Calculated properties

Q: What does GGA-PBEsol give for GeSiC2 [R3m, #160] (+0.8% biaxial strain in the (0001) plane)?
A: The longitudinal speed of sound in a polycrystal is 9.102 km/s, the transverse speed of sound in a polycrystal is 5.750 km/s and the elastic Debye temperature is 829.1 K.

Task: estimate the GGA-PBEsol result for TaMo2 [P-3m1] (on the lattice of WMo2).
Answer: mean distance to the nearest neighbour 2.707 Å and mean distance from the Ta site to its 8 nearest neighbours 2.723 Å

Q: What does GGA-PBEsol give for Cd3MgS4 [P-4m2, #115]?
A: The density is 4.200 g/cm³, the mean distance to the nearest neighbour is 2.496 Å, the lattice constant a is 4.101 Å, the lattice constant c is 11.51 Å and the mean distance from the Mg site to its 4 nearest neighbours is 2.449 Å.

Task: estimate the PBEsol on HSE06 bands+SOC result for SrAlGeH [P3m1, #156].
Answer: electron mobility at 300 K (mean over directions) 174.1 cm²/(V s), electron mobility at 300 K (in the basal plane) 236.2 cm²/(V s), electron mobility at 300 K (along c) 49.99 cm²/(V s), electron mobility at 300 K (in the strained plane, on average) 236.2 cm²/(V s), electron mobility at 300 K (normal to the strained plane) 49.99 cm²/(V s) and hole mobility at 300 K (mean over directions) 231.0 cm²/(V s)